First-principles data

Task: estimate the DFT (PBEsol) result for monoclinic Ag2CuC3N3SeS2 (Cm).
Answer: hole conductivity effective mass (directional harmonic mean) 0.627 m_0, G_Hill 9.06 GPa, E_VRH 25.18 GPa, highest zone-center phonon frequency of the computed cell 2191 cm^-1, energy of mixing ΔE_mix (reference states: CuAg2C3N3S3 and CuAg2C3N3Se3, both in space group Cm) -1.352 meV atom⁻¹ and Poisson's ratio (Voigt–Reuss–Hill average) 0.389

Q: What does r2SCAN meta-GGA give for tetragonal Rb2Cs2OIBr (I4mm) (remark: doubtful)?
A: The hole conductivity effective mass (directional harmonic mean) is 1.501 m_0.

Task: estimate the DFT (PBEsol) result for orthorhombic Pt2RbCsFr2H4 (Amm2) (remark: doubtful).
Answer: hole conductivity effective mass (directional harmonic mean) 0.934 m_0

Q: What does r2SCAN+rVV10 give for rhombohedral GaIn3LuN5 (R3m)?
A: The hole conductivity effective mass (directional harmonic mean) is 0.525 m_0.

Q: What does TASK give for tetragonal Al2CuAsSe2 (I-4m2)?
A: The hole conductivity effective mass (directional harmonic mean) is 0.657 m_0.

Task: estimate the OFR2 result for triclinic Se5S3 (P1).
Answer: hole conductivity effective mass (directional harmonic mean) 0.867 m_0

Task: estimate the DFT-LDA result for rhombohedral IrNaS2 (R3m).
Answer: hole conductivity effective mass (directional harmonic mean) 0.948 m_0

Task: estimate the DFT (PBEsol) result for orthorhombic ThCs2Br3Cl2I (Fmm2).
Answer: hole conductivity effective mass (directional harmonic mean) 1.002 m_0 and highest zone-center phonon frequency of the computed cell 274.5 cm^-1

Task: estimate the MS1 result for trigonal WZrBaO6 (P312).
Answer: hole conductivity effective mass (directional harmonic mean) 1.191 m_0

Task: estimate the r2SCAN meta-GGA result for rhombohedral HfMgO3 (R32) (remark: doubtful).
Answer: hole conductivity effective mass (directional harmonic mean) 9.141 m_0

Task: estimate the v2-sregTM result for rhombohedral InSc3Cd2O8 (R-3m) (remark: doubtful).
Answer: hole conductivity effective mass (directional harmonic mean) 1.675 m_0

Task: estimate the MS-B86bl result for monoclinic Sr4BaN2Te2 (C2/m) (remark: doubtful).
Answer: hole conductivity effective mass (directional harmonic mean) 2.031 m_0